DFT results

Ta5Ni (space group #123) | WC (remark: doubtful: it includes the strain energy of another functional's geometry) | energy of formation 0.0 eV per atom